Computed values

When Rh3Co2Ru3 [Pmm2] (2.5 GPa) is calculated with PBEsol, the unit-cell edge length a is 2.651 Å, the cell parameter along the b axis is 4.170 Å, the lattice constant c is 9.108 Å, the mass per unit volume is 12.03 g cm⁻³, the mean NN distance is 2.571 Å and the shortest Ru–neighbor distance in the first coordination shell is 2.549 Å. We ran PET-OMat-S (machine-learned potential) on Ir3Ti4 [R-3] and found that its enthalpy of formation is -0.79 eV/atom. When SnFeMn [Pnma] is calculated with r2SCAN (remark: doubtful; without LO-TO splitting), the highest phonon wavenumber at q = 0 (without LO–TO splitting) is 242 1/cm. When Sr2C3 [Pnnm] is calculated with HSE06, the enthalpy of formation is -0.06 eV/atom. When ZnCu2O4 [I41/a] (+1.2% (001) biaxial strain) is calculated with r2SCAN, the average volume per atom is 9.8 Å³ per atom. We ran r²SCAN+D3(BJ) on Ta2MoTe3S3 [Cm] and found that its density of states within about 0.2 eV of the Fermi energy is 0.244 states/eV per atom. When ScSmP2 [R-3m] is calculated with PBEsol, the density of states within about 0.2 eV of the Fermi energy is 2.365 states/eV per atom, the average Fermi velocity is 0.733 10⁵ m/s, the near-EF spin polarization is 92.54 % and the maximum site-projected spin moment is 5.194 Bohr magnetons. When Cr5CsSe8 [C2/m] is calculated with r2SCAN, the unit-cell edge length a is 19.04 Å, the cell parameter along the b axis is 3.694 Å, the lattice constant c is 9.233 Å, the mass per unit volume is 5.422 g cm⁻³, the mean NN distance is 2.588 Å and the conventional unit-cell parameter β is 104.8 degrees. We ran PBEsol on MnPd4CuGa2 [P4/mmm] (at 1.5 GPa) and found that its dilatation ΔV/V is -0.852 %. We ran r2SCAN on CuCr3 [Cmmm] and found that its unit-cell edge length a is 2.871 Å, its cell parameter along the b axis is 3.894 Å, its lattice constant c is 8.146 Å, its mass per unit volume is 8.007 g cm⁻³ and its mean NN distance is 2.419 Å. When Sc2CaO4 [Pnma] (shear strain of +1.8% between the [100] and [010] directions) is calculated with PBEsol, the strain energy per atom is 0.885 meV per atom and the stress in shear is 1.357 GPa. When OsS2Cl12 [C2/m] is calculated with rVV10 (remark: doubtful: the result may have an error that comes from the set-up or the analysis), the maximum site-projected spin moment is 1.231 Bohr magnetons. We ran r2SCAN on Fe2Se3 [R-3c] and found that its density of states within about 0.2 eV of the Fermi energy is 0.516 states/eV per atom. When Al3GaP3As [R3m] (constrained to the GaAl3P3Sb lattice) is calculated with GFN1-xTB (tight binding), the compression modulus is 56 GPa. When Co2Ir [Fd-3m] is calculated with r2SCAN, the net spin moment is 1.60 Bohr magnetons per atom. When CuAu2Co2Sb [P-6m2] is calculated with PBEsol, the density of states within about 0.2 eV of the Fermi energy is 1.095 states/eV per atom, the near-EF spin polarization is -49.36 % and the maximum site-projected spin moment is 1.372 Bohr magnetons.